Calculated properties

Crystal, Space group, Case, Method, Remark, Result
"amorphous mixed oxide of indium, gallium and zinc in the atomic proportions 5:1:6", -, "O atom (neighbours Zn at 1.98 Å (which has 4 O), Zn at 2.00 Å (4 O), In at 2.14 Å (4 O), In at 2.23 Å (6 O); 3.18 Å from the defect) at an O vacancy (charge +1; the missing O was bonded to 2 In and 2 Zn; nearest metals In at 1.7 Å, In at 2.1 Å, Zn at 2.4 Å, Zn at 2.7 Å and Zn at 2.9 Å)", r2SCAN, not checked against measurements; a learned potential made the glass; it may ionize in a larger cell; this form is never the stable one in HSE06, Fermi contact coupling A_iso of ¹⁷O -47.5 MHz; principal ¹⁷O hyperfine coupling constant of smallest magnitude -35.9 MHz; ¹⁷O hyperfine coupling Ayy (intermediate-magnitude principal value) -36.0 MHz; oxygen-17 principal hyperfine parameter A of largest magnitude -70.7 MHz
5-layer stack of WS2 in AbA BcB CbC BcB CbC stacking, -, "sites labeled bottom to top, uppercase for anions and lowercase for cations", LDA, not checked against measurements, cell parameter a (kept at the isolated-layer value) 3.131 Å; ΔV (top vacuum − bottom vacuum) -79.1 mV; vertical electric polarisation P_2D (upwards taken as positive) -0.700 pC/m
clean Si-Co-Si trilayer-terminated CoSi2(111), -, "surface Si atom (bonded to 3 Co and 2 Si, and to O of the adsorbate; level with the adsorbate-free surface's top heavy atom) beside intact adsorbed CO2, surface coverage 0.91 nm⁻²", r²SCAN+rVV10, -, distance from Si to its nearest bonded Co neighbour 2.23 Å; largest bonded Si–Co distance 2.33 Å; min. Si-Si bond distance 2.60 Å; max. Si-Si bond distance 2.62 Å; Si(surface)-O(adsorbate) bond distance 1.80 Å
monoclinic HfO2, P21/c, "interstitial Mo, charge +2, spin 1, about Ci symmetry, nucleus: Hf with 7 O at 2.05 to 2.30 Å and 1 Mo at 2.56 Å, 2.56 Å from the atom with the most spin, mean of 2 alike", DD-PBE0 on HSE06 geometries, hardly checked against measurements for such a metal; the ground state is unsure; the isotropic part lacks core polarization, isotropic hyperfine coupling constant of ¹⁷⁷Hf -3.15 MHz; dipolar ¹⁷⁷Hf hyperfine coupling constant T (A∥ = a_iso + 2T) -0.17 MHz
transition structure for formation of TiCl4 and SiH2ClCH3 via gas-phase ligand exchange of Ti(CH3)Cl3 with SiH2Cl2, -, along the singlet reaction coordinate, ωB97X-D3(BJ), -, length of the developing silicon–carbon bond 2.07 Å; Mayer bond index for the forming Si-C bond 0.69
"COH_ads → OH_ads + C_ads on RhSi(011) (MnP prototype, Si surface termination, Miller indices for b < a < c)", -, -, rev-vdW-DF2, -, "dTS(C-O), breaking bond 1.86 Å; magnitude of the TS imaginary frequency with the slab atoms held fixed 270 cm⁻¹; net adsorbate charge at the transition state from Bader analysis -1.54 e; ZPE correction to the forward barrier -0.06 eV"
Ti(CH3)Cp adsorbed on Si-terminated TiSi(210) (axes b < c < a), -, -, rev-vdW-DF2, this method missed its lab check, "ΔEf (vs. Ti(s), CH4(g), H2(g)) 3.95 eV"
amorphous In2O3 (a-In2O3), -, "In atom (neighbours O at 2.11, 2.14, 2.14, 2.16 and 2.43 Å; H at 1.89 Å; nearest metal In at 3.23 Å; 1.89 Å from the defect) at interstitial H (charge -1; as H on metal; nearest metals In at 1.9 Å, In at 1.9 Å, In at 2.6 Å, In at 2.6 Å and In at 3.8 Å)", LAK on r²SCAN geometries, "such values missed their lab check, which had only other elements; a learned potential made the glass; usually not the lowest form at this charge", C_Q (e²qQ/h) of ¹¹⁵In 201 MHz; quadrupole asymmetry parameter η 0.49